Calculated properties

* NiCo8 (space group #139), neutral interstitial carbon (C(i)), supercell of 27 atoms: LDA N(E) within ~0.4 eV of E_F 1.223 states/eV per atom, spin polarisation in the vicinity of the Fermi level -41.10 %, net magnetic moment of the simulation cell (spin only) 37.05 μB, largest local magnetic moment (spin contribution) 1.653 μB
* ScInMn2O6 (space group R3), Ga substituting for In, 1 in 4: WC net magnetic moment of the simulation cell (spin only) 32 μB, largest local magnetic moment (spin contribution) 4.103 μB
* Hf6CO2 (space group P-31m): r²SCAN N(E) within ~0.4 eV of E_F 0.639 states/eV per atom, arithmetic mean of the Voigt and Reuss shear moduli 84.69 GPa, E_Hill 219.6 GPa, c11 304.0 GPa, c12 121.0 GPa, c13 113.2 GPa
* YB4 (space group #127), vanadium replacing yttrium, 1 out of 8: GGA-PBEsol ΔE_sub 4.36 eV
* YAg2Al (space group Fm-3m), (110) surface, 9.5 Å film: HISS (remark: doubtful: it includes the strain energy of another functional's geometry) surface energy 1.19 J/m2
* Te4O9 (space group R-3), Pb substituting for Te (6-fold site), 1 in 8: r2SCAN+D3(BJ) net magnetic moment of the simulation cell (spin only) 1.999 μB, largest local magnetic moment (spin contribution) 0.184 μB
* K2PdTe2 (space group C2/m), neutral H interstitial, 35-atom cell: r²SCAN largest displacement of a host atom 0.304 Å
* Ag2PdBa (space group #166), (11-20) surface plane, 4.6 Å thick: GGA-PBEsol N(E) within ~0.2 eV of E_F 0.485 states/eV per atom